First-principles data

Compound, Case, Theory, Remark, Isotropic ¹¹⁹Sn hyperfine coupling a [MHz], Axial ¹¹⁹Sn hyperfine coupling b (A∥ = a + 2b) [MHz]
rutile tin dioxide, "Hg atom occupying a Sn lattice site, charge +1, spin 1/2, about C2h symmetry, nucleus: Sn with 6 O at 2.04 to 2.13 Å, 3.88 Å from the atom with the most spin, mean of 2 alike", r2SCAN on HSE06 geometries, the isotropic part lacks core polarization, 24.5, -0.66